Calculated properties

Crystal & Symmetry & System & experiment & Functional & Remark & Result \\
\hline
BaMgSnSb2 & Cmc21 & - & - & r²SCAN+SOC & The undoped crystal's own electrons and holes change the coefficient by 10 μV/K or more up to 10²¹ per cm³ at 300 K, up to 10²¹ at 600 K and up to 10²¹ at 900 K, and the second set's often at heavier doping and lower temperature too. Those values, of which some even have their sign reversed, hang on the overlap, and on giving electrons and holes the same relaxation time. r2SCAN can close a real gap. HSE06 gives these bands no gap & intrinsic σ/τ along the a axis at 300 K 64 ×10¹⁸ per Ω m s; intrinsic σ/τ along the a axis at 600 K 67 ×10¹⁸ per Ω m s; intrinsic σ/τ along the a axis at 900 K 72 ×10¹⁸ per Ω m s; b-axis electrical conductivity per relaxation time σ/τ of the undoped material at 300 K 14 ×10¹⁸ per Ω m s; b-axis electrical conductivity per relaxation time σ/τ of the undoped material at 600 K 14 ×10¹⁸ per Ω m s; b-axis electrical conductivity per relaxation time σ/τ of the undoped material at 900 K 13 ×10¹⁸ per Ω m s \\
CdI2-type SiS$_{2}$ & - & at 300 K & - & r²SCAN+rVV10 & - & a-axis phonon thermal conductivity κ$_{ph}$ 36 W/m-K; κ$_{L}$,b 36 W/m-K; κ$_{L}$,c 2.9 W/m-K \\
GaTaO4 & C2/m & - & - & r²SCAN & - & mean on-site force constant Φ$_{ii}$ of Ga 272 N/m; mean on-site force constant Φ$_{ii}$ of Ta 640 N/m; mean on-site force constant Φ$_{ii}$ of O 263 N/m \\
Li$_{2}$AgSn$_{2}$ & I4$_{1}$/amd & - & - & PBEsol+SOC & - & high-energy cut-off of the phonon spectrum 41 meV \\
TaSe$_{3}$ & P2$_{1}$/m & CB electrons & - & HSE06+SOC & - & maximum power factor per unit relaxation time (PF/τ) at 300 K 3.0 ×10¹⁰ W/(m K² s); maximum power factor per unit relaxation time (PF/τ) at 600 K 5.7 ×10¹⁰ W/(m K² s); maximum power factor per unit relaxation time (PF/τ) at 900 K 5.6 ×10¹⁰ W/(m K² s) \\
Fe2Mo3O8 & Cmc21 & - & Fe2Mo3O8 (kamiokite, P63mc): density 5.96 g/cm³ (measured specific gravity) & r²SCAN+U & - & energy above the ground-state hull 94 meV atom⁻¹; D$_{calc}$ 5.98 g/cc \\
Cs$_{2}$PdH$_{4}$ & P4$_{2}$/mnm & - & - & r²SCAN+rVV10 & - & formation energy per atom -0.35 eV atom⁻¹ \\
Nd$_{2}$Ti$_{2}$O$_{5}$S$_{2}$ & I4/mmm & - & - & r²SCAN & - & volume 15.7 Å³ per atom \\